Computed values

Q: What does DFT-r2SCAN give for Hf4Rh5Ir (C2/m)?
A: The magnetization M is 0.0 Bohr magnetons per atom.

Q: What does DFT-r2SCAN give for CuGa2AsTe2 (I-4m2)?
A: The electronic dielectric permittivity ε_el (r2SCAN meta-GGA) is 12.67.

Task: estimate the DFT-r2SCAN result for the (14-50) surface of La6MoO12 (R-3) (remark: perhaps lowered by a distortion).
Answer: surface energy per unit area 0.8 J m-2

Task: estimate the DFT-r2SCAN result for a neutral missing oxygen atom in scheelite-type BaMoO4 (I4_1/a) (O-rich).
Answer: E_f 5.3 eV

Q: What does DFT-r2SCAN give for the (151) surface of TiAlSi (Cmcm)?
A: The vacuum work function is 4.1 eV.

Q: What does DFT-r2SCAN give for La3Ni3Si (C2/m)?
A: The shear modulus is 10 GPa and the Young modulus is 30 GPa.

Q: What does DFT-r2SCAN give for the (21-31) surface of MgRh3B2 (P6/mmm)?
A: The vacuum work function is 4.6 eV.

Q: What does DD-RSH-CAM with spin-orbit coupling give for In4SnO8 (C2/m)?
A: The calculated electronic band gap is 4.1 eV.

Q: What does DFT-r2SCAN give for Ti3CSb (Imma)?
A: The bulk modulus B is 159 GPa.

Task: estimate the DFT-r2SCAN result for CuMg2InSe4 (I-42m) (remark: no self-trapped carrier was found).
Answer: E_ST (hole) 0.00 eV

Task: estimate the DFT-r2SCAN result for PbMgF6 (R-3).
Answer: bulk modulus B 24 GPa

Task: estimate the DFT-r2SCAN result for Sr8Pd23NbO32 (Imm2).
Answer: cell volume per atom 13 Å³/atom

Q: What does r2SCAN+rVV10 give for Sc4In2N (I4/mmm)?
A: The cell volume per atom is 20 Å³/atom.

Q: What does r2SCAN+rVV10 give for As2O3 (P21)?
A: The density is 4.14 g/cc, the energy relative to the most stable decomposition products is 8 meV/atom and the cohesive energy E_c is 4.22 eV per atom.
Experimentally, As2O3 (amorphous) has a density of 3.7 g/cm³. Experimentally, As2O3 (phase not stated) has a cohesive energy of 4.16 eV per atom (heats of formation).

Task: estimate the DFT-r2SCAN result for Nb2ReB2 (P4/mbm).
Answer: density 10.90 g/cc, energy relative to the most stable decomposition products -36 meV/atom, cohesive energy E_c 7.29 eV per atom and total density of states (TDOS) at E_F 0.31 per eV per atom

Q: What does r2SCANh give for SrInP (Pnma)?
A: The E_f is -0.9 eV per atom.

Q: What does DFT-r2SCAN give for YCu3V4O12 (Im-3) (remark: with most of the surface rearranged)?
A: The elongation of the equilibrium morphology is 1, the flatness of the crystal's equilibrium form is 1, the weighted surface energy of the Wulff shape is 1.13 J m-2, the formation energy E_f of 5 nm NPs is -2.198 eV per atom and the equilibrium morphology sphericity is 0.96.

Q: What does DFT-r2SCAN give for an interstitial lithium atom in wadsleyite (Mg2SiO4) (Imma) (remark: may include the filling of a band)?
A: The E_bind (single Li interstitial) is -2.83 eV and the voltage for inserting one lithium atom is -2.83 V.

Task: estimate the DFT-HSE06 result for Ca8ZrTi7O24 (I4/m).
Answer: cell volume per atom 11 Å³/atom

Task: estimate the DFT-r2SCAN result for OsSi7O16 (P1).
Answer: cell volume per atom 15 Å³/atom

Task: estimate the DFT-r2SCAN result for the (31-1) surface of V2Mo2C3 (C2/m).
Answer: surface energy per unit area 1.8 J m-2

Task: estimate the r2SCAN+rVV10 result for the (010) surface of Hf(CN2)2 (Pbcn).
Answer: ionization energy 6.8 eV

Q: What does DFT-r2SCAN give for the (112) surface of NaLi6Au5 (Immm)?
A: The surface energy per unit area is 0.6 J m-2.

Task: estimate the r2SCANh result for Zn8Ga15SbO32 (R-3m).
Answer: magnetization M 0.0 Bohr magnetons per atom